First-principles data

## Sn3GeS4Se4, N substituting for S (site 3 of 4) in a sheet, 1 in 12
r2SCAN results
WF: 6.28 eV

## (001) intermetallic Pt5Ni4 surface (space group C2/m), 7.6 Å thick layer
PBEsol results
WF: 5.04 eV

## Nb8In (space group I4/mmm), (110) surface, 20.8 Å film
r²SCAN+rVV10 results
WF: 4.66 eV

## (110) intermetallic LiNbOsSn surface (space group F-43m), 13.4 Å thick layer
HSE06 results
remark: doubtful
WF: 3.86 eV

## Ti6GaN, (11-20) film, about 12 Å thick (on the ordered crystal's own axes), with Hf for the outermost Ti
optB88-vdW results
WF: 3.74 eV

## MgCrF6 (space group P312), (11-20) surface, 7.2 Å film
PBEsol results
WF: 8.14 eV

## (100) intermetallic Sr2Ag2In surface (space group C2/c), 10.3 Å thick layer
MS-B86bl results
WF: 2.33 eV

## Ti3MoC4 (space group R-3m), (11-20) surface, 7.6 Å film
PBEsol results
WF: 4.08 eV

## (001) Ti8C2N surface (space group C2/m), 13.4 Å thick layer
r2SCAN results
WF: 4.42 eV

## (100) intermetallic CaAg2Ga2 surface (space group P4/nmm), 6.4 Å thick layer
GAM results
WF: 3.50 eV

## (010) intermetallic Au2ZnAl2 surface (space group Pmmn), 4.3 Å thick layer
PBEsol results
WF: 4.52 eV

## yttrium indium phosphide (Y2InP) (space group R-3m), (11-20) facet, 7.7 Å thick layer
PBEsol results
WF: 3.09 eV

## cesium gallium phosphide (CsGaP) (space group Immm), (100) facet, 5.8 Å thick layer
LDA results
remark: doubtful: the run may have ended in a false, metastable or unconverged electronic or spin state
WF: 3.24 eV

## (001) intermetallic Ca3InGa surface (space group Cmcm), 7.9 Å thick layer
HLE17 results
WF: 3.44 eV

## intermetallic SrAu4ZnIn, (100) film, approximately 7 Å thick, with Ag on the outermost Au sites
HSE06 results
WF: 3.88 eV

## (110) intermetallic Y2NiZn surface (space group Fm-3m), 7.3 Å thick layer
HSE06 results
WF: 3.30 eV